{"formula": "HfS2 (P-3m1) with Br on 5.56% of the S sites (1.7×10²¹ cm⁻³)", "case": "bulk layered crystal, periodic array of neutral dopants, at the undoped r2SCAN+rVV10 lattice, no spin-orbit coupling", "xc": "r²SCAN on r²SCAN+rVV10 geometries", "remark": "the same calculation in HSE06 missed its lab check", "calculated Δ(EC − EV) of the pristine host with the same density n of jellium-compensated electrons [eV]": 0.029, "optical effective mass of the undoped host with the same number of electrons added in a jellium background [m₀]": 0.720, "unscreened plasma energy ħω_p of the undoped host at the same electron density in jellium [eV]": 1.78}
{"formula": "InSb (F-43m) with S on 3.12% of the Sb sites (4.5×10²⁰ cm⁻³)", "case": "periodic array of neutral dopants, at the undoped r2SCAN+rVV10 lattice, no spin-orbit coupling", "xc": "TASK on r²SCAN geometries", "remark": "the same calculation in HSE06 missed its lab check", "calculated Δ(EC − EV) of the pristine host with the same density n of jellium-compensated electrons [eV]": -0.009}
{"formula": "Ge (Fd-3m) substitutionally doped with 1.4×10²¹ cm⁻³ Cd (3.12 at.%)", "case": "periodic array of neutral dopants, at the undoped r2SCAN lattice, no spin-orbit coupling, conduction band edge taken at L", "xc": "LAK on r²SCAN geometries", "remark": "the same calculation in HSE06 missed its lab check", "calculated change in Eg on adding as many holes to the undoped host in jellium [eV]": 0.014, "optical bandgap increase of the undoped host with as many holes in a homogeneous neutralizing background [eV]": 1.207, "optical mass m_opt with the acceptors replaced by host atoms and jellium at the same hole count [m₀]": 0.375, "unscreened plasma frequency ħω_p (undoped host, same hole density, compensating jellium) [eV]": 3.17}
{"formula": "F-43m BP host with germanium incorporated at 1.56% of the phosphorus lattice positions (6.7×10²⁰ cm⁻³)", "case": "periodic array of neutral dopants, at the undoped r2SCAN lattice, no spin-orbit coupling", "xc": "TASK on r²SCAN geometries", "remark": "the same calculation in HSE06 missed its lab check", "calculated change in Eg on adding as many holes to the undoped host in jellium [eV]": 0.010, "optical mass m_opt with the acceptors replaced by host atoms and jellium at the same hole count [m₀]": 0.354, "unscreened plasma frequency ħω_p (undoped host, same hole density, compensating jellium) [eV]": 1.62}